DFT results

1. 4H-silicon carbide, Ca dopant on a Si site, 4H structure, k site of the Si sublattice, defect charge -2, 1e20 defects per cm³, phonon-carrier scattering excluded, isotropic average: HSE06 (partly with r²SCAN force constants) + T-matrix and Boltzmann transport (remark: the same calculation in r2SCAN missed its lab check on dopants that give free carriers; from a small supercell, whose images affect the defect strongly) lattice thermal conductivity κ$_{L}$ at 300 K in the mass-only approximation for defect scattering 406 W/mK